Calculated properties

Q: What does WC give for hexagonal NbP in P-6m2, #187 (biaxially strained by +1.5% in the (0001) plane, cell otherwise fixed)?
A: The density of states within about 0.2 eV of the Fermi level is 0.278 states/eV per atom and the mean Fermi velocity is 3.155 10⁵ m/s.